Calculated properties

Within DFT (PBEsol), In2Co4Y2La [C2/m] is found to have a computed energy band gap of 0.00 eV.
Within DFT (r2SCAN), HgCuAgGeSe4 [Aem2] is found to have a computed energy band gap of 0.00 eV.
CuAg7 [R-3m] was studied in N12, where its computed energy band gap equals 0.00 eV.
Within B3PW91, rhombohedral NbKO3 [R3m] is found to have a computed energy band gap of 3.70 eV.